First-principles data

Calculations on the Ga–Hf complex (Ga_Al–Hf_Al) in 2H-aluminum nitride (charge 0, spin 1/2, about C1 symmetry, nucleus: Al with 4 N at 1.87 to 1.89 Å, 3.27 Å from the atom with the most spin) with DD-PBE0 on HSE06 geometries (remark: the isotropic part lacks core polarization) yield a ²⁷Al isotropic hyperfine coupling constant of 34.0 MHz and a ²⁷Al dipolar hyperfine coupling b (A_∥ = a_iso + 2b) of 1.59 MHz.
Calculations on a Ru interstitial defect in corundum (aluminum oxide) (charge +1, spin 1/2, about Ci symmetry, nucleus: Al with 6 O at 1.84 to 2.05 Å, 2.84 Å from the atom with the most spin, mean of 2 alike) with DD-PBE0 on HSE06 geometries (remark: the isotropic part lacks core polarization) yield a ²⁷Al isotropic hyperfine coupling constant of -3.20 MHz and a ²⁷Al dipolar hyperfine coupling b (A_∥ = a_iso + 2b) of 0.69 MHz.